Simulation summary

Compound & Space group & Method & CIE 1976 lightness & a* value & b* coordinate in CIELAB colour space & C* value in CIELAB color space \\
\hline
Ba1 Ge3 Sr1 & Cmmm & DFT (r2SCAN) & 67 & 2 & 0.00 & 2 \\
Ir1 Nb1 Zn2 & Pmmn & DFT (r2SCAN) & 79 & 2 & 6 & 6 \\
LiIn2PaTe4 & P2/m & r²SCAN+rVV10 & 71 & -1 & -1 & 1 \\
Bi1 Sc2 Te1 & Pbcm & r²SCAN+rVV10 & 69 & -3 & 3 & 4 \\
B2 Ba1 C2 & P4/mbm & DFT (r2SCAN) & 56 & 3 & 6 & 7 \\
Ga2 La5 Zn5 & C2/m & DFT (r2SCAN) & 80 & 0.00 & 4 & 4 \\
Ba2Ga7Al & P-4m2 & DFT (r2SCAN) & 81 & 1 & -5 & 5 \\
Mg14GaSb & Amm2 & DFT (r2SCAN) & 94 & 0.00 & 0.00 & 0.00 \\
RhRuO4 & I41md & DFT (r2SCAN) & 61 & 9 & 5 & 10 \\
Ga2 Hf5 Sb1 & I4/mcm & DFT (r2SCAN) & 73 & 1 & 4 & 4 \\
C1 La4 O1 S2 & P2/m & DFT (r2SCAN) & 50 & 8 & 1 & 8 \\
C2 Ta3 & R$\bar{3}$m & DFT (r2SCAN) & 78 & 1 & 3 & 4 \\
As2 P1 S3 Y6 & C2/m & DFT (r2SCAN) & 46 & -9 & -18 & 20 \\
O4 Rh1 V1 & Cmmm & DFT (r2SCAN) & 67 & 5 & 8 & 10 \\
Fe3 Zn4 & I4/mmm & DFT (r2SCAN) & 79 & 2 & 6 & 6 \\
La1 Mg1 Y1 Zn1 & F$\bar{4}$3m & DFT (r2SCAN) & 78 & 4 & -2 & 4 \\
Al4 C1 O3 Ti8 & P$\bar{3}$m1 & DFT (r2SCAN) & 78 & 0.00 & 6 & 6 \\
Al2 C3 V5 & R$\bar{3}$m & DFT (r2SCAN) & 73 & 3 & -3 & 5 \\
Pd1 Zr3 & Cmcm & DFT (r2SCAN) & 82 & 1 & 0.00 & 1 \\
As3 Sb2 Te1 Y6 & C2/m & r²SCAN+rVV10 & 66 & 0.00 & 0.00 & 0.00 \\
Au1 Ga2 Ir1 La1 & P4/nmm & DFT (r2SCAN) & 80 & 1 & 4 & 4 \\
Mg2AgSn & P4/mmm & DFT (r2SCAN) & 92 & -5 & 7 & 8 \\
Y4Te3 & I-43d & r²SCAN+rVV10 & 75 & 1 & 7 & 8 \\
Al7 Ca3 Ir4 & C2/m & DFT (r2SCAN) & 79 & 4 & 1 & 4 \\
As1 Mg5 Rh6 & Immm & DFT (r2SCAN) & 79 & 0.00 & 3 & 3 \\
Ca2 Ga1 Si3 Zn4 & P$\bar{4}$m2 & DFT (r2SCAN) & 75 & 1 & -6 & 6 \\
Sc3Rh2Ga3Ge & P-62m & DFT (r2SCAN) & 78 & 0.00 & 4 & 4 \\
C3 Si1 V6 & P2$_1$/m & DFT (r2SCAN) & 79 & 0.00 & 5 & 5 \\
Co1 Fe1 Ni1 Pt1 & Pmmm & DFT (r2SCAN) & 84 & 1 & -1 & 1 \\
Zr6N & P-31m & DFT (r2SCAN) & 81 & -1 & 2 & 2 \\
P4 Ru6 Zr1 & P$\bar{6}$m2 & DFT (r2SCAN) & 78 & 0.00 & -2 & 2 \\
Ca1 Ni4 Sn2 Sr1 & P$\bar{6}$m2 & DFT (r2SCAN) & 74 & -7 & 1 & 7 \\